compound  case  method  remark  result
wurtzite GaN containing 16.7 at.% lanthanum relative to total cations  (0001) film, +2% biaxial strain, one Ga₄₀La₈N₄₈ SQS, lowest-barrier unconstrained switching path found, 48 f.u.  HSE06 on r²SCAN+rVV10 geometries  not checked against measurements  polarisation switching barrier 55.6 meV per formula unit
polar orthorhombic (Pca21) HfO2 with Sn on 6.25% of the cation sites and uncompensated vacancies on 3.12% of the O sites  stress-free, one quasi-random Hf30Sn2O62 cell, uniform polarization reversal with the polar and spacer layers swapping roles  DFT (r2SCAN)  not checked against measurements; another path to the same state is lower  polarisation switching barrier 69.4 meV per formula unit
Pca2₁ HfO₂ with 6.25% C on the cation sites  zero stress, single Hf₃₀C₂O₆₄ SQS, lowest-energy unconstrained switching path found, 32 f.u. reversed  DFT-LDA  not checked against measurements  polarisation switching barrier 51.2 meV per formula unit
wurtzite GaN containing 41.7 at.% yttrium relative to total cations  zero stress, single Ga₂₈Y₂₀N₄₈ SQS, lowest-energy unconstrained switching path found, 48 f.u. reversed  DFT-LDA  not checked against measurements  polarisation switching barrier 46.2 meV per formula unit
Pca2₁ Hf₀.₅Zr₀.₅O₂ with 6.25% Si on the cation sites  (111) thin film, in-plane biaxial strain 0%, one Hf₁₅Zr₁₅Si₂O₆₄ quasirandom supercell, homogeneous ferroelectric switching with the path passing through the tetragonal polymorph  DFT (PBEsol)  not checked against measurements; the tetragonal structure is distorted  polarisation switching barrier 26.6 meV per formula unit; ΔE between final and initial polarization states, E_final − E_initial, with dopants kept on their original sites 9.6 meV per formula unit; Ps along c (ΔP/2) 45.5 μC/cm²
wurtzite Al₀.₇₅Sc₀.₂₅N with Zn on 12.5% of the cation sites and compensating vacancies on 4.17% of the N sites  zero stress, single Al₃₀Sc₁₂Zn₆N₄₆ SQS, lowest-energy unconstrained switching path found, 48 f.u. reversed  r²SCAN+rVV10  not checked against measurements  polarisation switching barrier 55.0 meV per formula unit
polar orthorhombic (Pca21) Hf0.5Zr0.5O2 with Al on 12.5% of the cation sites and F on 6.25% of the anion sites  stress-free, one quasi-random Hf14Zr14Al4O60F4 cell, uniform polarization reversal through the tetragonal structure  DFT (r2SCAN)  not checked against measurements; a more distorted form of the stress-free polar phase is lower; the tetragonal structure is distorted  polarisation switching barrier 46.6 meV per formula unit; ΔE between final and initial polarization states, E_final − E_initial, with dopants kept on their original sites 34.3 meV per formula unit; Ps along c (ΔP/2) 31.2 μC/cm²
wurtzite AlN containing 33.3 at.% lutetium relative to total cations  (0001) thin film, in-plane biaxial strain +3%, one Al₃₂Lu₁₆N₄₈ quasirandom supercell, homogeneous ferroelectric switching along the path through the planar h-BN-like configuration  DFT (r2SCAN)  not checked against measurements  polarisation switching barrier 163.9 meV per formula unit; ΔE between final and initial polarization states, E_final − E_initial, with dopants kept on their original sites 1.5 meV per formula unit; Ps along c (ΔP/2) 90.8 μC/cm²
wurtzite GaN with Lu on 16.7% of the cation sites  (0001) film at -2% biaxial strain, one quasi-random Ga40Lu8N48 cell, uniform polarization reversal through the layered hexagonal structure  DFT-LDA  not checked against measurements  polarisation switching barrier 554.4 meV per formula unit; ΔE between final and initial polarization states, E_final − E_initial, with dopants kept on their original sites 2.2 meV per formula unit; Ps along c (ΔP/2) 134.9 μC/cm²
HfO₂ (polar orthorhombic Pca2₁) doped with Al on 6.25% of the cation sublattice and charge-balanced by vacancies on 1.56% of O sites  uniform cation-plane-crossing switching path through Pbcm (oxygen crosses), (111) film, ε_biax = -2%, one quasirandom Hf₃₀Al₂O₆₃ cell  DFT (PBEsol)  not checked against measurements; the polar phase is strongly distorted  polarisation switching barrier 138.0 meV per formula unit; ΔE between final and initial polarization states, E_final − E_initial, with dopants kept on their original sites 10.1 meV per formula unit; Ps along c (ΔP/2) 76.6 μC/cm²
HfO₂ (polar orthorhombic Pca2₁) doped with Mn on 6.25% of the cation sublattice and charge-balanced by vacancies on 3.12% of O sites  fully relaxed at zero stress, one Hf₃₀Mn₂O₆₂ special quasirandom structure, uniform switching path that exchanges the polar and spacer layers  HSE06 on r²SCAN+rVV10 geometries  not checked against measurements  polarisation switching barrier 67.3 meV per formula unit
polar orthorhombic (Pca21) ZrO2 with Ga on 6.25% of the cation sites and Nb on 6.25% of the cation sites  stress-free, one quasi-random Zr28Ga2Nb2O64 cell, uniform polarization reversal through the tetragonal structure  DFT-LDA  not checked against measurements  polarisation switching barrier 22.9 meV per formula unit; ΔE between final and initial polarization states, E_final − E_initial, with dopants kept on their original sites 3.1 meV per formula unit; Ps along c (ΔP/2) 52.6 μC/cm²
wurtzite Al₀.₇₅Sc₀.₂₅N containing 50 at.% gallium relative to total cations  zero stress, single Ga₂₄Sc₁₂Al₁₂N₄₈ SQS, lowest-energy unconstrained switching path found, 48 f.u. reversed  DFT-LDA  not checked against measurements  polarisation switching barrier 89.2 meV per formula unit
(Zn, Si)-codoped w-AlN with Zn on 16.7% and Si on 16.7% of cation sites  0 GPa, one Al₃₂Zn₈Si₈N₄₈ quasirandom supercell, spatially uniform +P to −P switching through P6_3/mmc  DFT (PBEsol)  not checked against measurements  polarisation switching barrier 291.3 meV per formula unit; ΔE between final and initial polarization states, E_final − E_initial, with dopants kept on their original sites 0.2 meV per formula unit; Ps along c (ΔP/2) 137.4 μC/cm²
polar orthorhombic (Pca21) ZrO2 with In on 12.5% of the cation sites and Ta on 12.5% of the cation sites  stress-free, one quasi-random Zr24In4Ta4O64 cell, uniform polarization reversal with the polar and spacer layers swapping roles  DFT (PBEsol)  not checked against measurements; another path to the same state is lower  polarisation switching barrier 65.3 meV per formula unit
La,Gd-codoped polar orthorhombic (Pca2_1) HfO₂ with La on 3.12% and Gd on 3.12% of the cation sites and compensating vacancies on 1.56% of the O sites  unstressed, one Hf₃₀LaGdO₆₃ SQS, uniform polarization inversion, SA-type oxygen displacement across the cation planes, Pbcm structure on the path  HSE06 on r²SCAN+rVV10 geometries  not checked against measurements  polarisation switching barrier 178.5 meV per formula unit
Pca2₁ Hf₀.₅Zr₀.₅O₂ with 3.12% Ti on the cation sites  unstressed, one Zr₁₆Hf₁₅TiO₆₄ SQS, uniform polarization inversion, SA-type oxygen displacement across the cation planes, Pbcm structure on the path  DFT (PBEsol)  not checked against measurements  polarisation switching barrier 144.1 meV per formula unit; ΔE between final and initial polarization states, E_final − E_initial, with dopants kept on their original sites 0.0 meV per formula unit; Ps along c (ΔP/2) 67.3 μC/cm²
polar orthorhombic (Pca21) ZrO2 with Sc on 6.25% of the cation sites and compensating vacancies on 1.56% of the O sites  (001) film at -3% biaxial strain, one quasi-random Zr30Sc2O63 cell, uniform polarization reversal with the polar and spacer layers swapping roles  DFT (r2SCAN)  not checked against measurements  polarisation switching barrier 41.6 meV per formula unit; ΔE between final and initial polarization states, E_final − E_initial, with dopants kept on their original sites 19.9 meV per formula unit; Ps along c (ΔP/2) 57.0 μC/cm²
Pca2₁ Hf₀.₅Zr₀.₅O₂ with 6.25% Ce on the cation sites  uniform cation-plane-crossing switching path through Pbcm (oxygen crosses), (111) film, ε_biax = -1%, one quasirandom Hf₁₅Zr₁₅Ce₂O₆₄ cell  DFT-LDA  not checked against measurements  polarisation switching barrier 139.3 meV per formula unit; ΔE between final and initial polarization states, E_final − E_initial, with dopants kept on their original sites 3.2 meV per formula unit; Ps along c (ΔP/2) 67.6 μC/cm²
Pca2₁ ZrO₂  (001) film at 0% in-plane biaxial strain, single-domain switching via the tetragonal structure  DFT-LDA  not checked against measurements  polarisation switching barrier 42.1 meV per formula unit; Ps along c (ΔP/2) 56.4 μC/cm²
Hf₀.₅Zr₀.₅O₂ (polar orthorhombic Pca2₁) doped with Be on 6.25% of the cation sublattice and charge-balanced by vacancies on 3.12% of O sites  unstressed, one Hf₁₅Zr₁₅Be₂O₆₂ SQS, uniform polarization inversion, SA-type oxygen displacement across the cation planes, Pbcm structure on the path  DFT (PBEsol)  not checked against measurements  polarisation switching barrier 179.1 meV per formula unit; ΔE between final and initial polarization states, E_final − E_initial, with dopants kept on their original sites 49.2 meV per formula unit; Ps along c (ΔP/2) 68.1 μC/cm²
polar orthorhombic (Pca21) Hf0.5Zr0.5O2 with Gd on 6.25% of the cation sites and compensating vacancies on 1.56% of the O sites  (111) film at -1% biaxial strain, one quasi-random Hf15Zr15Gd2O63 cell, uniform polarization reversal with the polar and spacer layers swapping roles  DFT-LDA  not checked against measurements  polarisation switching barrier 42.8 meV per formula unit; ΔE between final and initial polarization states, E_final − E_initial, with dopants kept on their original sites 21.2 meV per formula unit; Ps along c (ΔP/2) 52.7 μC/cm²
La,Ga-codoped polar orthorhombic (Pca2_1) Hf₀.₅Zr₀.₅O₂ with La on 6.25% and Ga on 6.25% of the cation sites and compensating vacancies on 3.12% of the O sites  zero stress, single Hf₁₄Zr₁₄La₂Ga₂O₆₂ SQS, lowest-energy unconstrained switching path found, 32 f.u. reversed  DFT (r2SCAN)  not checked against measurements; the path passes a structure below both polar states  polarisation switching barrier 7.3 meV per formula unit
Pca2₁ HfO₂ with 6.25% Ti on the cation sites  (111) thin film, in-plane biaxial strain +2%, one Hf₃₀Ti₂O₆₄ quasirandom supercell, homogeneous ferroelectric switching with the path passing through the tetragonal polymorph  DFT-LDA  not checked against measurements; the tetragonal structure is distorted  polarisation switching barrier 65.1 meV per formula unit; ΔE between final and initial polarization states, E_final − E_initial, with dopants kept on their original sites 5.1 meV per formula unit; Ps along c (ΔP/2) 51.6 μC/cm²